Simulation summary

Within DFT-r2SCAN, Sr$_2$CmNbO$_6$ (P2$_1$/c) is found to have an electrons per atom (filled shells, Cm 6d) of 1.3, a band centre from the valence band top (filled shells, Cm 6d) of -3.32 eV, an electrons per atom (filled shells, Cm 5f) of 7.1, a band centre from the valence band top (filled shells, Cm 5f) of -0.84 eV, an electrons per atom (filled shells, Nb 4d) of 2.5 and a band centre from the valence band top (filled shells, Nb 4d) of -4.28 eV.
the Hf-Co-Zn compound HfCoZn$_2$ (Pmmn) was studied in DFT-r2SCAN, where its shear modulus equals 41.5 GPa, its Young's modulus equals 112 GPa, its Poisson ratio equals 0.35, its density equals 10.5 g/cm³, its hydrostatic bulk modulus equals 127 GPa and its universal anisotropy index equals 1.8.
Within DFT-r2SCAN, the Sr-Ag-Sn compound Sr$_3$Ag$_4$Sn$_4$ (Immm) is found to have a mean Bader charge (Sr) of 1.38 e, a mean Bader charge (Ag) of -0.44 e and a mean Bader charge (Sn) of -0.59 e.
Within r2SCAN+rVV10, the Hg-Sn-Bi compound HgSn$_2$Bi$_2$ (C2/m) is found to have an absorption of a small sphere in water (400 to 700 nm) of 8.1 μm²/μm³ and an absorption of a small sphere in water (700 to 1350 nm) of 1.7 μm²/μm³.
Within DFT-r2SCAN, BrCdO$_4$Tc (C2/m) is found to have a distance to the next valence band of 0.28 eV.
Within DFT-r2SCAN, the Hf-Ru-Al compound HfRu$_2$Al$_{10}$ (Cmcm) is found to have a mean interband ε2 from 800 to 2500 nm of 43.
K3MoO(SH)S3 (Pmn21) was studied in r2SCAN+rVV10, where its formation energy equals -1.28 eV/atom.
Ta3SBr4Cl3 (P3m1) was studied in r2SCAN+rVV10, where its distance to the next valence band equals 0.01 eV.
Within DFT-r2SCAN, GaLiO$_4$Si (Pna2$_1$) is found to have a mean Bader basin volume (Li) of 3.3 Å³, a mean Bader basin volume (Ga) of 8.6 Å³, a mean Bader basin volume (Si) of 2.8 Å³ and a mean Bader basin volume (O) of 17.1 Å³.
La$_3$CoGa$_3$Ge$_2$ (lanthanum cobalt gallium germanide) (P-62m) was studied in DFT-r2SCAN, where its permittivity at 633 nm (ε1) equals 7.0 and its permittivity at 633 nm (ε2) equals 31.
Within r2SCAN+rVV10 shifted to the HSE06 gap, Br$_2$Cs$_2$F$_4$Ti (I4/mmm) is found to have a refractive index at long wavelengths of 1.73, an electronic permittivity of 2.98, a refractive index at 589 nm of 1.77, a birefringence at long wavelengths of 0.176, a birefringence at 589 nm of 0.221 and a Abbe number of 24.
FeRuSb$_4$ (iron ruthenium antimonide) (P2/m) was studied in DFT-r2SCAN, where its log moment slope with log volume equals 5.35 and its hydrostatic bulk modulus equals 86.8 GPa.